La2Ir7Al12 (P-6) / r²SCAN / ε″ (interband, 3 eV): 15 / ε″ (interband, 5 eV): 9.9